Computed values

diamond cubic Si in Fd-3m, Al on Si's site next to N on Si's site, charge -1, spin 1/2, about Cs symmetry, nucleus: Si with 4 Si at 2.35 to 2.36 Å, 3.75 Å from the atom with the most spin, mean of 2 alike | PBEsol on HSE06 geometries | net spin within the atom's Voronoi cell: 0.035 electrons
4H-SiC in P63mc, Mg on Si's site, 4H polytype, charge -1, spin 1/2, on the quasi-cubic site of Si, about Cs symmetry, nucleus: Si with 4 C at 1.85 to 1.89 Å, 1.85 Å from the atom with the most spin, mean of 2 alike | HSE06 hybrid DFT | net spin within the atom's Voronoi cell: 0.002 electrons | site-projected net spin of s character (PAW sphere): -0.003 electrons | integrated p spin density inside the atomic PAW sphere: -0.006 electrons | atomic d spin population ρ_d (PAW sphere): 0.009 electrons